Calculations on the reaction CH3C(C)O* → CH3CO* + C* on Ir(111) with rev-vdW-DF2 (remark: this method missed its lab check) yield an activation barrier from the adsorbed reactant of 0.63 eV. Calculations on the reaction O-H* + Ta(NMe2)5 → O-Ta(NMe2)4* + HNMe2 (first ligand exchange) on hydroxylated monoclinic HfO2(-111) with 2.3×10¹⁴ cm⁻² terminal and 2.3×10¹⁴ cm⁻² bridging OH groups (1.31 nm² cell) with ωB97M-V//r2SCAN+rVV10 (remark: r2SCAN+rVV10 missed its lab check on barriers; a barrierless path may exist) yield an activation barrier (from the adsorbed state) of 0.13 eV, a transition-state energy (relative to the separated reactants) of -1.48 eV, a reverse barrier (from the adsorbed products) of 0.64 eV and an overall barrier (largest rise from any state to a later one, desorption included) of 0.92 eV. Calculations on Al3Hf5 [P63/mcm] with optB88-vdW//rev-vdW-DF2 (remark: has imaginary modes) yield a harmonic enthalpy of formation at 298 K of -0.284 eV/atom. Calculations on a molybdenum interstitial defect in ferroelectric lithium tantalate [R3c] with r2SCAN yield a Bader charge of the Mo atom (defect charge 0) of 1.14 e. Calculations on the gas-phase reaction [Al(tBu)3]2 → 2 Al(tBu)3 with PBE0-D3(BJ) (remark: the dimer is a loose pair) yield a dissociation enthalpy at 298 K of 44.8 kJ/mol and a reaction entropy at 298 K and 1 bar of 197 J/(mol K). Calculations on the Y-O bond-breaking reaction in wet etching of Y silicate by aqueous HCl (cluster model Y(OH)2(H2O)-OSi(OH)3) (3 further explicit waters, etchant at 1 mol/L, its parts already together, a path on which the metal first binds the new group) with LC-ωPBE-D3(BJ)/SMD//B3LYP-D4 (remark: this method missed its lab check; the change with temperature is unreliable; the metal has fewer neighbors than in many solids, so may react far more easily than its film; the metal may hold too few waters; ωB97M-V's barriers on metals are below measured ones; forms with a further bridge, which can be much lower, were left out) yield a log10 of the Eyring rate per bond in s⁻¹ (80 °C, 1 mol/L of preassociated etchant) of 7.4. Calculations on the reaction Mo(CO)4(N2)(g) + e⁻ → Mo(CO)3(N2)(g) + CO⁺(g) + 2e⁻ with r2SCAN-D4//ωB97X-D3(BJ) (remark: not checked against measurements) yield a thermochemical threshold energy at 0 K of 15.53 eV. With r2SCAN+rVV10, we obtain for the reaction N-ZrCl3* + NH3 → N-ZrCl2(NH2)* + HCl (co-reactant's ligand exchange; following N-H* + ZrCl4 → N-ZrCl3* + HCl; the grafted Zr is bonded to one N and three NH2 of the surface) on β-Si3N4(0001) surface with 6.0 NH2/nm² and 6.0 NH/nm² (1.50 nm² cell) a zero-point correction to the adsorption energy before reaction of 0.07 eV and a zero-point correction to the reaction energy (from the separated reactants to the separated products) of -0.11 eV. With ωB97M-V/C-PCM//B3LYP-D4 with no outer waters, we obtain for the reaction [TiO(H2O)5]²⁺ + C4H6O6 ⇌ [TiO(C4H6O6)(H2O)4]²⁺ + H2O in aqueous solution (ligand, in any protonation state: L-tartrate) (remark: not checked against measurements, and ωB97M-V/SMD's mean absolute error on binding constants is 8.1 log units) a log10 of the equilibrium constant at 25 °C of -3.2. Calculations on the band of the O-H stretch of hydrogen-bonded OH bonded to Si (mixed with the N-H stretch of hydrogen-bonded NH bonded to two Si; the lower in wavenumber of 2 such; one mode per cell) on NH2/OH/NH-terminated amorphous Si2N2O (1.7, 3.4 and 3.4 groups/nm², respectively) (1.2 nm² cell) with PBEsol (remark: such values missed their lab check in r2SCAN+rVV10; one small patch, and a learned potential made the glass) yield a harmonic wavenumber of 3315 cm-1. Calculations on a 5-layer stack of BN in Ab Bc Ca Bc Cb stacking (sites lettered from the bottom, anions in capitals) with rev-vdW-DF2 (remark: not checked against measurements) yield a spacing between the facing atomic planes of layers 1 and 2 (from the bottom) of 3.272 Å, a spacing between the facing atomic planes of layers 2 and 3 (from the bottom) of 3.261 Å, a spacing between the facing atomic planes of layers 3 and 4 (from the bottom) of 3.258 Å and a spacing between the facing atomic planes of layers 4 and 5 (from the bottom) of 3.285 Å. With PBEsol (partly with r2SCAN force constants) + T-matrix and Boltzmann transport, we obtain for an antimony-on-aluminum substitution in α-alumina (charge +2, no free-carrier scattering, 1e20 defects/cm³, averaged over directions) (remark: the same calculation in r2SCAN missed its lab check on dopants that give free carriers; the defect's scattering is probably a little low) a lattice thermal conductivity at 300 K (free paths limited by boundaries to 20 nm) of 10.3 W/(m K), a lattice thermal conductivity at 300 K (free paths limited by boundaries to 100 nm) of 15.6 W/(m K) and a lattice thermal conductivity at 300 K (free paths limited by boundaries to 1000 nm) of 22.2 W/(m K). Calculations on the etch reaction YF3(s) + H2(g) → YHF2(g) + HF(g) of bulk solid phase of YF3 [Pnma] with RPBE//r2SCAN+rVV10 (remark: only r2SCAN+rVV10 has a lab check's verdict) yield an overall reaction energy per atom removed of 4.90 eV. With r2SCAN + Boltzmann transport with a constant relaxation time, we obtain for zirconium diphosphide [Pnma] (r2SCAN structure, axes b < a < c) (remark: this method missed its lab check on Hall coefficients for a constant mean free path; the mean Hall coefficient's sign depends on the scattering that is assumed; so anisotropic that a polycrystal's value can lie far from the mean) an ordinary weak-field Hall coefficient at 295 K (negative if electron-like) (field along a) of 25.3 ×10⁻¹⁰ m³/C, an ordinary weak-field Hall coefficient at 295 K (negative if electron-like) (field along b) of -26.8 ×10⁻¹⁰ m³/C, an ordinary weak-field Hall coefficient at 295 K (negative if electron-like) (field along c) of 5.27 ×10⁻¹⁰ m³/C and an ordinary weak-field Hall coefficient at 295 K (negative if electron-like) (averaged over directions) of 1.24 ×10⁻¹⁰ m³/C. With r2SCAN, we obtain for an O atom (bonded to 3 In and 1 Zn; 2.80 Å from the defect) at interstitial H (charge -1; as H on metal; nearest metals Zn at 1.6 Å, Zn at 1.7 Å, Zn at 2.9 Å, Zn at 3.1 Å and In at 3.3 Å) in amorphous InGaZnO4 with a low mass density of 5.53 g cm⁻³ (remark: such values missed their lab check; a learned potential made the glass; usually not the lowest form at this charge) a quadrupole coupling C_Q of ¹⁷O of 1.89 MHz and a field-gradient asymmetry η of 0.77. Calculations on the reaction Ru(acac)3* → Ru(CH3C(O)CHC(CH2)O)(acac)2* + H* on Ru(0001) precovered with 1.3 acac per nm² (1.59 nm² cell, acac: acetylacetonate) with harmonic transition-state theory on optB88-vdW//rev-vdW-DF2 (remark: the same calculation in rev-vdW-DF2 missed its lab check on clean surfaces' barriers; may be too fast, as any rise to the separated fragments isn't counted) yield a log10 of the forward rate constant in s⁻¹ (200 °C) of 12.2, a log10 of the forward rate constant in s⁻¹ (300 °C) of 12.3 and a log10 of the forward rate constant in s⁻¹ (400 °C) of 12.4. Calculations on the gas-phase dissociation SiCl2(NMe3) → SiCl2 + NMe3 with CCSD(T)//ωB97X-D3(BJ) (remark: not checked against measurements) yield a bond dissociation energy at 0 K of 1.21 eV. With HSE06 on r2SCAN+rVV10 geometries, we obtain for AcBbA BcCaB-stacked bilayer Ga2Se3 (α-In2Se3 structure) with the tetrahedral sides facing each other (sites lettered from the bottom, anions in capitals) (remark: not checked against measurements) a theoretical band gap of 1.66 eV. Calculations on gaseous HfH2Cl2 (name: dichlorodihydridohafnium) with binary-encounter-Bethe (BEB) theory on Hartree-Fock orbitals with an ωB97M-V threshold (remark: not checked against measurements; Hartree-Fock's electronic state may differ from DFT's) yield a peak total electron-impact ionization cross section of 10.8 Å² and an electron energy at the peak of the ionization cross section of 69 eV. Calculations on the fifth transition state in the aqueous cleavage of the Si-N bond of Si(NH2)3-N(SiH3)2 (a cluster model of silicon nitride) by H2SO4 (3 further explicit waters, etchant at 1 mol/L, its parts already together, associative path; at this point: 2 H transfers) with B3LYP-D4/C-PCM yield a Si-N distance (bond to the leaving group) of 1.993 Å and a magnitude of the imaginary frequency of 956 cm-1. Calculations on the gas-phase ion-pair formation e⁻ + LiMe → Li⁺ + CH3⁻ + e⁻ with r2SCAN-D4//ωB97X-D3(BJ) (remark: not checked against measurements) yield a thermochemical threshold energy at 0 K of 7.29 eV. Calculations on the L12 Al3Sc Σ5 (210)[001] symmetric tilt boundary with Mg replacing Al (0.89 solute atoms per nm²) with RPBE (remark: not checked against measurements) yield a segregation energy from the same sort of site in bulk Al3Sc (negative if bound) (most stable site) of -0.16 eV. With non-spin-polarized r2SCAN+rVV10//rev-vdW-DF2 in VASP, we obtain for the reaction CH3CH(CH3)O* → CH3C(CH3)O* + H* on Al3Ti(110) (remark: the same calculation in rev-vdW-DF2 missed its lab check; these minima needn't be the lowest) a forward barrier from the local minimum just before the transition state of 1.721 eV and a reverse barrier from the local minimum just after the transition state of 0.456 eV. With binary-encounter-Bethe (BEB) theory on Hartree-Fock orbitals with an ωB97M-V threshold, we obtain for gaseous HfCl2(OMe)2 (name: dichlorodimethoxohafnium) (remark: not checked against measurements; Hartree-Fock's electronic state may differ from DFT's) a peak total electron-impact ionization cross section of 18.1 Å² and an electron energy at the peak of the ionization cross section of 79 eV. With DD-RSH-CAM + a hydrogenic model with r2SCAN's band mass, we obtain for a chlorine-on-oxygen substitution in magnesium oxide (remark: the host's gap may be too wide; this method missed its lab check) a transition level above valence band (+1/0) of 8.47 eV and a transition level below conduction band (+1/0) of 0.05 eV. With rev-vdW-DF2, we obtain for Si(OEt)4 adsorbed on bare NiSi(010), in the setting Pnma, whose b is the shortest axis (coverage 0.44 per nm², intact) (remark: the thin slab distorts; the surface is metastable, as it has a lower form) a shortest bond from adsorbate O to surface Si of 2.02 Å. Calculations on SiH3SiH2 on (CH3)3CN-precovered Mo(110) (1.7 (CH3)3CN/nm²) (1.75 nm² cell) with optB88-vdW//rev-vdW-DF2 (remark: the same calculation in rev-vdW-DF2 missed its lab check on clean surfaces; the clean surface's cell may differ in width) yield a change in adsorption energy from the clean surface (positive if weaker) of -0.16 eV. Calculations on the recoil ejection of O from the surface of bare anatase TiO2(101) (kick along the outward normal to the O atom, which has 3 O-Ti bonds to the surface and lies 0.64 Å below the highest atom, 1.16 nm² cell at 0 K, one trajectory after a recoil of 10.32 eV) with r2SCAN molecular dynamics yield a kinetic energy of the O along the normal (at 4.89 fs) of 9.41 eV, a kinetic energy of the O along the normal (at 10.25 fs) of 6.90 eV, a kinetic energy of the O along the normal (at 15.62 fs) of 4.40 eV, a kinetic energy of the O along the normal (at 23.82 fs) of 2.83 eV, a kinetic energy of the O along the normal (at 33.96 fs) of 1.81 eV and a kinetic energy of the O along the normal (at 44.33 fs) of 1.27 eV. With optB88-vdW//rev-vdW-DF2, we obtain for *SiHF3 → *SiHF2 + *F on Mo3Si(110) (Si-terminated) (remark: the same calculation in rev-vdW-DF2 missed its lab check) an activation barrier from the adsorbed reactant of 0.73 eV and an energy of the transition state relative to the gas-phase reactant of 0.00 eV. With ωB97M-V/SMD//B3LYP-D4, we obtain for the aqueous SiF3-OSiH3 + H3PO4 reaction (Si–O cleavage, SiO2 cluster model) (3 further explicit waters, etchant at 1 mol/L, associative path) (remark: this method missed its lab check) an electronic energy of the third intermediate relative to the separated reactants (adduct) of -56.0 kJ/mol, an electronic energy of the fourth transition state relative to the separated reactants (Si-O breaks and H transfer) of -18.7 kJ/mol and an electronic energy of the product complex relative to the separated reactants of -45.1 kJ/mol. With r2SCAN-D4//ωB97X-D3(BJ), we obtain for the gas-phase dissociative ionization e⁻ + TaCl2(OEt) → TaCl(OEt) + Cl⁺ + 2 e⁻ (remark: not checked against measurements; a ground state's spin is unsure) a thermochemical threshold energy at 0 K of 17.85 eV. Calculations on a nitrogen interstitial defect in gallium arsenide (charge -1, no free-carrier scattering) with PBEsol (partly with r2SCAN force constants) + T-matrix and Boltzmann transport (remark: the same calculation in r2SCAN missed its lab check on dopants that give free carriers; the defect's scattering is probably a little low; from a small supercell, whose images affect the defect strongly; rough, as it relaxed to another structure than r2SCAN's; that move may be an artifact of one k-point; rough, as its distortion may be an artifact of one k-point) yield a threshold defect concentration (lowering the lattice thermal conductivity at 300 K by 10%) of 4.5e+18 cm⁻³ and a threshold defect concentration (lowering the lattice thermal conductivity at 300 K by 50%) of 9e+19 cm⁻³.